Relaxed structures from a DFT study of NH3 adsorbed on Rh(111) precovered with 11.9 F per nm²

They can include metastable forms and reference structures, such as a clean host or a free molecule. Learned potentials proposed many of the starting structures, and made any amorphous part.

A slab (F12H3NRh64), relaxed in rev-vdW-DF2 with the first 32 atoms held:
80
Lattice="10.7803 0 0 -5.3901 9.336 0 0 0 22.5" pbc="T T F"
Rh 0 1.556 6
Rh 2.695 1.556 6
Rh 5.39 1.556 6
Rh 8.085 1.556 6
Rh -1.347 3.89 6
Rh 1.347 3.89 6
Rh 4.043 3.89 6
Rh 6.738 3.89 6
Rh -2.695 6.224 6
Rh 0 6.224 6
Rh 2.695 6.224 6
Rh 5.39 6.224 6
Rh -4.043 8.558 6
Rh -1.348 8.558 6
Rh 1.348 8.558 6
Rh 4.043 8.558 6
Rh 1.347 0.778 8.2
Rh 4.043 0.778 8.2
Rh 6.738 0.778 8.2
Rh 9.433 0.778 8.2
Rh 0 3.112 8.2
Rh 2.695 3.112 8.2
Rh 5.39 3.112 8.2
Rh 8.085 3.112 8.2
Rh -1.347 5.446 8.2
Rh 1.347 5.446 8.2
Rh 4.043 5.446 8.2
Rh 6.738 5.446 8.2
Rh -2.695 7.78 8.2
Rh 0 7.78 8.2
Rh 2.695 7.78 8.2
Rh 5.39 7.78 8.2
Rh 1.34 2.338 10.338
Rh 0.003 0.008 10.424
Rh 2.689 0.02 10.366
Rh 5.403 0.011 10.385
Rh -1.338 2.325 10.403
Rh 4.025 2.324 10.362
Rh 6.726 2.321 10.398
Rh -2.697 4.676 10.414
Rh 0.007 4.671 10.405
Rh 2.69 4.664 10.414
Rh 5.379 4.657 10.397
Rh -1.332 7.032 10.378
Rh 1.359 7.006 10.396
Rh 4.031 7.007 10.399
Rh 6.722 7.027 10.377
Rh 2.706 9.335 10.397
Rh -0.036 1.542 12.546
Rh 5.403 1.503 12.541
Rh 8.083 1.545 12.534
Rh 2.688 1.56 12.5
Rh 1.338 3.937 12.537
Rh 4.059 3.917 12.518
Rh 5.383 6.218 12.526
Rh -2.683 6.255 12.5
Rh 0.003 6.25 12.534
Rh -1.303 8.569 12.502
Rh 6.776 3.921 12.557
Rh -1.39 3.953 12.557
Rh 2.697 6.231 12.551
Rh -4.056 8.506 12.553
Rh 1.369 8.55 12.591
Rh 4.038 8.551 12.554
F 1.287 0.737 14.072
F 5.458 3.101 14.065
F -0.072 3.164 14.069
F 2.717 3.191 14.069
F -2.973 7.507 14.137
F 4.343 0.413 14.212
F 8.08 4.348 14.184
F 5.461 6.039 14.414
F -0.204 6.248 14.445
F 8.045 1.635 14.461
F 2.651 6.074 14.471
F 4.166 8.613 14.459
N 1.403 8.525 14.671
H 1.835 7.633 14.968
H 0.446 8.604 15.034
H 1.976 9.329 14.982

A slab (F12H3NRh64), relaxed in rev-vdW-DF2 with the first 32 atoms held:
80
Lattice="10.7803 0 0 -5.3901 9.336 0 0 0 22.5" pbc="T T F"
Rh 0 1.556 6
Rh 2.695 1.556 6
Rh 5.39 1.556 6
Rh 8.085 1.556 6
Rh -1.347 3.89 6
Rh 1.347 3.89 6
Rh 4.043 3.89 6
Rh 6.738 3.89 6
Rh -2.695 6.224 6
Rh 0 6.224 6
Rh 2.695 6.224 6
Rh 5.39 6.224 6
Rh -4.043 8.558 6
Rh -1.348 8.558 6
Rh 1.348 8.558 6
Rh 4.043 8.558 6
Rh 1.347 0.778 8.2
Rh 4.043 0.778 8.2
Rh 6.738 0.778 8.2
Rh 9.433 0.778 8.2
Rh 0 3.112 8.2
Rh 2.695 3.112 8.2
Rh 5.39 3.112 8.2
Rh 8.085 3.112 8.2
Rh -1.347 5.446 8.2
Rh 1.347 5.446 8.2
Rh 4.043 5.446 8.2
Rh 6.738 5.446 8.2
Rh -2.695 7.78 8.2
Rh 0 7.78 8.2
Rh 2.695 7.78 8.2
Rh 5.39 7.78 8.2
Rh 6.735 7.003 10.339
Rh 5.391 0.002 10.413
Rh -1.337 2.339 10.402
Rh 1.334 2.333 10.394
Rh 4.027 2.362 10.378
Rh 6.751 2.358 10.375
Rh -0.009 4.664 10.397
Rh 2.688 4.672 10.4
Rh 5.387 4.687 10.364
Rh 8.079 4.675 10.415
Rh -1.357 6.989 10.4
Rh 1.361 6.985 10.4
Rh 4.053 6.995 10.361
Rh -2.704 9.331 10.402
Rh 2.707 9.328 10.397
Rh 5.39 9.332 10.415
Rh 2.692 1.565 12.53
Rh 5.381 1.571 12.495
Rh 8.087 1.558 12.526
Rh 3.997 3.883 12.526
Rh 6.755 3.854 12.531
Rh -2.667 6.207 12.536
Rh 0.004 6.209 12.533
Rh 2.674 6.175 12.543
Rh 5.388 6.223 12.502
Rh -4.032 8.593 12.528
Rh 1.312 8.592 12.549
Rh 4.027 8.594 12.529
Rh 0 1.562 12.552
Rh -1.348 3.887 12.551
Rh 1.324 3.876 12.596
Rh -1.306 8.604 12.557
F 5.445 2.926 14.1
F 6.784 5.389 14.077
F -2.621 7.83 14.069
F 2.625 7.818 14.068
F 5.373 7.856 14.069
F 3.665 5.195 14.201
F 0.001 9.052 14.178
F 7.913 1.441 14.415
F 0.063 6.302 14.445
F -0.004 1.402 14.457
F 2.838 1.527 14.459
F -1.482 3.952 14.471
N 1.28 3.823 14.677
H 1.716 2.936 14.979
H 0.289 3.863 14.973
H 1.799 4.622 15.058

A slab (F12H3NRh64), relaxed in rev-vdW-DF2 with the first 32 atoms held:
80
Lattice="10.7803 0 0 -5.3901 9.336 0 0 0 22.5" pbc="T T F"
Rh 0 1.556 6
Rh 2.695 1.556 6
Rh 5.39 1.556 6
Rh 8.085 1.556 6
Rh -1.347 3.89 6
Rh 1.347 3.89 6
Rh 4.043 3.89 6
Rh 6.738 3.89 6
Rh -2.695 6.224 6
Rh 0 6.224 6
Rh 2.695 6.224 6
Rh 5.39 6.224 6
Rh -4.043 8.558 6
Rh -1.348 8.558 6
Rh 1.348 8.558 6
Rh 4.043 8.558 6
Rh 1.347 0.778 8.2
Rh 4.043 0.778 8.2
Rh 6.738 0.778 8.2
Rh 9.433 0.778 8.2
Rh 0 3.112 8.2
Rh 2.695 3.112 8.2
Rh 5.39 3.112 8.2
Rh 8.085 3.112 8.2
Rh -1.347 5.446 8.2
Rh 1.347 5.446 8.2
Rh 4.043 5.446 8.2
Rh 6.738 5.446 8.2
Rh -2.695 7.78 8.2
Rh 0 7.78 8.2
Rh 2.695 7.78 8.2
Rh 5.39 7.78 8.2
Rh 6.729 7.008 10.338
Rh 5.36 0.005 10.381
Rh -1.329 2.325 10.365
Rh 1.355 2.325 10.398
Rh 4.031 2.348 10.395
Rh 6.75 2.349 10.389
Rh -2.691 4.689 10.358
Rh -0.005 4.652 10.392
Rh 2.685 4.662 10.398
Rh 5.381 4.683 10.398
Rh -1.366 6.996 10.393
Rh 1.325 6.977 10.386
Rh 4.036 6.999 10.409
Rh -5.373 9.323 10.406
Rh -2.698 9.326 10.43
Rh 2.689 9.33 10.413
Rh 0.015 1.56 12.529
Rh 5.406 1.599 12.515
Rh -1.332 3.881 12.502
Rh 4.034 3.897 12.543
Rh 6.734 3.87 12.498
Rh -2.692 6.201 12.525
Rh -0.022 6.162 12.527
Rh 2.661 6.214 12.541
Rh 5.346 6.207 12.534
Rh 1.32 8.548 12.507
Rh -4.041 8.589 12.55
Rh 8.088 1.54 12.56
Rh 2.705 1.572 12.552
Rh 1.342 3.88 12.593
Rh -1.281 8.609 12.591
Rh 3.954 8.566 12.571
F 8.43 3.167 14.133
F 6.73 5.373 14.07
F 5.328 7.815 14.063
F -2.68 7.854 14.066
F 8.411 0.213 14.19
F 0.109 8.499 14.174
F 5.711 1.817 14.383
F -0.44 5.901 14.417
F 2.625 6.408 14.446
F 2.753 1.438 14.455
F -0.022 1.499 14.454
F 4.136 4.041 14.459
N 1.373 3.868 14.668
H 0.967 2.972 14.987
H 2.359 3.95 14.969
H 0.817 4.674 14.999
